First-principles data

1. SiO₂-on-silicon system with (111) substrate orientation, Si dangling bond (backed by three Si, a centre of the Pb family) (charge +1; 1.5 Å into the Si from the interface; nearest its centre are Si at 0.0 Å, Si at 2.3 Å and Si at 2.3 Å) in a stack: PBEsol on HSE06 geometries (remark: atoms' shifts narrowly missed their lab check; one small model of the interface) defect-induced O 1s core-level binding energy shift (initial-state approximation, mean of 2 atoms at 3.8 Å from the defect centre) 0.33 eV, defect-induced Si 2p core-level binding energy shift (initial-state approximation, mean of 3 atoms at 3.9 Å from the defect centre) 0.37 eV, defect-induced Si 2p core-level binding energy shift (initial-state approximation, mean of 2 atoms at 4.0 Å from the defect centre) 0.34 eV, defect-induced Si 2p core-level binding-energy shift without final-state effects, for an individual atom 4.1 Å from the defect centre 0.30 eV